Computed values

LiSrBi$_2$Br (space group P4/nmm, no. 129) by r2SCAN+rVV10 → share of sunlight that a flat surface absorbs 34 %, plasmonic quality −ε1/ε2 at 633 nm 5.43, reflectance at 633 nm 70 %, transmittance of daylight through a film 10 nm thick 80 %, contrast of the reflectance between polarisations at 633 nm 73 points
Li$_2$In$_3$ (space group R$\bar{3}$m, no. 166) by r²SCAN → share of sunlight that a flat surface absorbs 25 %, plasmonic quality −ε1/ε2 at 532 nm 1.13, reflectance at 532 nm 77 %, transmittance of daylight through a film 10 nm thick 14 %, contrast of the reflectance between polarisations at 532 nm 6 points, ratio of the second-greatest to the greatest of the three principal plasma energies 1
Ca$_3$Pt (space group Cmcm, no. 63) by r²SCAN → share of sunlight that a flat surface absorbs 37 %, plasmonic quality −ε1/ε2 at 633 nm 0.92, reflectance at 633 nm 66 %, transmittance of daylight through a film 10 nm thick 50 %, contrast of the reflectance between polarisations at 633 nm 13 points, mean ε2 of the transitions between bands from 800 to 2500 nm 31.8
NbSe$_2$ (space group C2/m, no. 12) by r²SCAN → share of sunlight that a flat surface absorbs 58 %, transmittance of daylight through a film 200 nm thick 0.0 %, reflectance at 633 nm 47 %, plasmonic quality −ε1/ε2 at 633 nm 0.28, contrast of the reflectance between polarisations at 633 nm 44 points
ullmannite-type NiSbSe by r²SCAN → share of sunlight that a flat surface absorbs 46 %, transmittance of daylight through a film 200 nm thick 0.0 %
TaTeS (space group P3m1) by r2SCAN+rVV10 → share of sunlight that a flat surface absorbs 55 %, plasmonic quality −ε1/ε2 at 633 nm 0.00, reflectance at 633 nm 39 %
Li$_7$Sn$_2$ (space group Cmmm, no. 65) by r²SCAN → share of sunlight that a flat surface absorbs 52 %, plasmonic quality −ε1/ε2 at 555 nm 0.00, reflectance at 555 nm 53 %, transmittance of daylight through a film 10 nm thick 23 %, contrast of the reflectance between polarisations at 555 nm 11 points, ratio of the second-greatest to the greatest of the three principal plasma energies 0.64
InTa2Se4 (space group Imm2) by r2SCAN+rVV10 → share of sunlight that a flat surface absorbs 67 %, plasmonic quality −ε1/ε2 at 633 nm 0.00, reflectance at 633 nm 32 %, transmittance of daylight through a film 10 nm thick 49 %, contrast of the reflectance between polarisations at 633 nm 7 points, ratio of the second-greatest to the greatest of the three principal plasma energies 0.87
Mg$_2$Hg$_2$In (space group I4mm, no. 107) by r²SCAN → share of sunlight that a flat surface absorbs 14 %, plasmonic quality −ε1/ε2 at 250 nm 3.98, reflectance at 250 nm 83 %, transmittance of daylight through a film 10 nm thick 17 %